Simulation summary

rhombohedral Ga$_5$B$_3$P$_8$ [R3m], in the unit cell of Ga$_5$B$_3$As$_8$ | HSE06 | theoretical bandgap energy 1.42 eV
rhombohedral Ca$_2$AuO$_2$Br [R$\bar{3}$m] | BEEF-vdW | softest optical mode frequency at q = 0 (negative if unstable) 67.21 1/cm
Pd4Ni [I4/mmm], +1% uniaxial strain along [110] | MACE-MPA-0 (machine-learned potential) | softest optical mode frequency at q = 0 (negative if unstable) 85.33 1/cm
rhombohedral RbReCl$_6$ [R$\bar{3}$] | r2SCAN | volume 27.1 Å³ per atom
Zn6TiO8 [Fm-3m], +0.75% uniaxial strain along [111] | r2SCAN | E$_{strain}$ 0.360 meV atom⁻¹ | applied uniaxial stress (σ > 0 for tension) 1.490 GPa
orthorhombic Ru$_3$Ir [Pmm2] | OFR2 | volume 13.6 Å³ per atom
rhombohedral LiAl$_2$BiO$_6$ [R3] | PBEsol | CBM effective mass 0.36 m_e
tetragonal LuPd$_2$Ge$_2$ [I4/mmm] | r2SCAN | crystallographic density D$_x$ 9.958 g/cm³ | ⟨d$_{NN}$⟩ 2.587 Å | lattice parameter a 4.188 Å | unit cell dimension c 10.14 Å | average distance from the Ge site to its 5 nearest neighbors 2.466 Å
BaB2SnO6 [R-3] | HSE06 | E$_{form}$ -2.53 eV per atom
trigonal Sr$_3$Ti$_2$ZrO$_9$ [P$\bar{3}$m1], +2.4% isotropic strain within the (0001) plane | PBEsol | volume 12.9 Å³ per atom
rhombohedral AgMg$_2$Ga [R3m] | PBEsol | volume 18.5 Å³ per atom
tetragonal CaMgBi [I4/mmm] | HSE06 (remark: without LO-TO splitting) | top zone-centre optical mode 233 1/cm
ScSb3STe5 [R3m] | r²SCAN+rVV10 | E$_{form}$ -0.47 eV per atom
Zn2CdHgSe4 [I-42m] | LAK | CBM effective mass 0.11 m_e
tetragonal CaNiMnGe$_2$ [I$\bar{4}$m2] | mBEEF | N(E) within ~0.2 eV of E$_F$ 0.447 states/eV per atom | spin polarization near the Fermi level 26.44 % | maximum local spin moment 3.597 μ_B
monoclinic VTaO$_5$ [C2/c] | r2SCAN (remark: without LO-TO splitting) | top zone-centre optical mode 1025 1/cm
Mg2Si2P3Sb [C2] | PET-OMat-S (machine-learned potential) | G$_{VRH}$ 25.51 GPa | Hill-averaged Young's modulus 67.25 GPa | Poisson's ratio (Voigt–Reuss–Hill average) 0.318 | isotropic aggregate V$_P$ 5.789 km s⁻¹ | transverse sound velocity v$_t$ of the polycrystalline aggregate 2.990 km s⁻¹ | θ$_D$ from elastic constants 349.2 K
tetragonal HfAuAg$_2$ [I4/mmm] | HSE06 | E$_{form}$ -0.09 eV per atom
tetragonal Nb$_2$Ni [I4/mcm] | r2SCAN (remark: without LO-TO splitting) | top zone-centre optical mode 317 1/cm
cubic lithium rubidium sulfate [F$\bar{4}$3m] | rMGGAC (remark: doubtful) | hole effective mass (harmonic mean over directions) 2.817 m_e
MgGa2SnN4 [I-42m] | LDA | E$_{form}$ -0.81 eV per atom
tetragonal ordered Sn$_{0.3}$Si$_{0.7}$ [I$\bar{4}$m2], -1% isotropic strain within the (001) plane | SevenNet-0 (machine-learned potential) (remark: doubtful: it relaxed to a cell whose proportions differ from the given one's by over 8%) | E$_{strain}$ 1.168 meV atom⁻¹ | direction-averaged in-plane stress σ$_{ip}$ (positive for tension) -0.782 GPa
monoclinic Ru$_2$Ti$_2$CN [Pm] | PBEsol (remark: doubtful: it relaxed to a cell whose proportions differ from the given one's by over 8%) | N(E) within ~0.2 eV of E$_F$ 0.708 states/eV per atom | G$_{VRH}$ 105.9 GPa | Hill-averaged Young's modulus 279.5 GPa | polarization-averaged intraband plasma energy 2.629 eV | orientationally averaged ρλ figure of merit 16.20 10⁻¹⁶ Ω m² | Poisson's ratio (Voigt–Reuss–Hill average) 0.320
rhombohedral NiB$_4$ [R$\bar{3}$m], +2% isotropic strain within the (0001) plane | MACE-MPA-0 (machine-learned potential) (remark: without LO-TO splitting) | top zone-centre optical mode 737 1/cm